crystal  symmetry  case  theory  remark  result
Na4SnSe4  P-421c  (001) surface, 7.3 Å film  TM  -  E_vac − E_CBM 3.8 eV
Cr2Se2ClI  Pmm2  sheet, 1 monolayer  DFT-HSE06  doubtful  E_vac − E_CBM 5.7 eV
Ga6AlAs6Sb  R3m  neutral Ga-on-As antisite defect (site 1 of 6), pure-element reservoirs, 42-atom supercell  DFT-r2SCAN  doubtful  formation energy 1.9 eV
LaY5As6  C2/m  -  SevenNet-0 (machine-learned potential)  -  bulk modulus 71 GPa
TiTaWAl  F-43m  substitutional Zr impurity at the Ti site, 1 in every 8 substituted  PET-OMat-S (machine-learned potential)  -  ΔE_sub 0.4 eV
Hf5Zr2C7  I4/mmm  -  DFT-r2SCAN  -  E_f -1.1 eV atom⁻¹
Ga2SSeTe  Cm  -  SevenNet-0+D3(BJ) (machine-learned potential)  -  E_f -0.5 eV atom⁻¹
Ba4Sn2Bi5  P2/m  -  DFT (LDA)  -  density of states N(E) averaged over approximately EF ± 0.4 eV 0.462 states/eV per atom